Computed values

tetragonal Au2Ni4MnMgN2 [I4/mmm], biaxial ε_∥ = -1%, (100) plane | LDA (remark: not the ground state) | magnetic moment 0.35 μB/atom
Ba3Ti2S6 [I4/mmm], +1% biaxial strain in the (001) plane | rev-vdW-DF2 | magnetic moment 0.04 μB/atom
tetragonal AuCuBa2O4 [P4/mmm] | PBEsol+D3(BJ) | magnetic moment 0.00 μB/atom
cubic GaMn2Cr [Fm-3m], biaxial ε_∥ = +1.2%, (001) plane | r²SCAN+SOC (remark: doubtful: the run may have ended in a false, metastable or unconverged electronic or spin state) | magnetic moment 2.88 μB/atom
cubic MnNbRb2F6 [Fm-3m] | PBEsol (remark: doubtful: a reported test of magnetic order or of stability may not show what is said of it) | magnetic moment 0.20 μB/atom
tetragonal NiCo2Ta [P4/mmm] | LDA (VWN) | magnetic moment 0.16 μB/atom
tetragonal FeNb5 [P4/mmm], biaxial ε_∥ = +0.8%, (001) plane | r2SCAN | magnetic moment 0.11 μB/atom
orthorhombic IrAgNiCo [Pmm2], lattice parameters set to CoNiAgCu values | HSE06 | magnetic moment 0.97 μB/atom
tetragonal MoK2OBr5 [I4mm] | DD-PBE0 | magnetic moment 0.11 μB/atom
orthorhombic InAgPdCo [Pmmm] | r2SCAN | magnetic moment 0.44 μB/atom
monoclinic Pt2Co3Fe [P2/m] | r2SCAN | magnetic moment 1.61 μB/atom
trigonal FeNb2 [P-3m1], lattice parameters set to Nb2Ru values | r2SCAN | magnetic moment 0.41 μB/atom
Mn4SSeTe2 [R3m], on the lattice of Zn4SSeTe2 | r2SCAN | magnetic moment 2.48 μB/atom
tetragonal Pd2CoFe3 [P4/mmm], lattice parameters set to Fe3CoNi2 values | r2SCAN | magnetic moment 1.81 μB/atom
monoclinic MnAuO2 [C2/m], lattice parameters set to AgMnO2 values | r2SCAN | magnetic moment 1.00 μB/atom
GdSeF [P4/nmm], on the lattice of GdSF | HSE06 | magnetic moment 2.33 μB/atom
tetragonal Co2ZrCa [P4/mmm] | rSCAN | magnetic moment 0.28 μB/atom
cubic GaRu2Cr [Fm-3m] | AM05 | magnetic moment 0.28 μB/atom
Fr2MnCl6 [Fm-3m] | HSE06 | magnetic moment 0.33 μB/atom
tetragonal AgIrCo [I4mm], lattice parameters set to CoNiAg values | BEEF-vdW | magnetic moment 0.66 μB/atom
tetragonal Al2Cu2Ti [I4/mmm] | r2SCAN | magnetic moment 0.17 μB/atom
cubic RuSr2BO6 [Fm-3m] | BLYP+SOC (remark: not the ground state) | magnetic moment 0.18 μB/atom
tetragonal Al2CuMo [P4/mmm] | PBEsol | magnetic moment 0.05 μB/atom
B2 ZrCo | PBEsol (remark: not the ground state) | magnetic moment 0.21 μB/atom